Computed values

crystal & case & method & As–O(phosphoryl) bond length [Å] & d(As–O$_{oxo}$) [Å] & As–O$_{OH}$ distance [Å] \\
\hline
[AsO(PO$_{4}$)(OH)]³⁻ in aqueous solution & trigonal pyramidal, singlet, ligand bound by 1 phosphoryl O; ligand, in any protonation state: phosphate & B3LYP-D4/C-PCM with no outer waters & 1.904 & 1.697 & 1.868 \\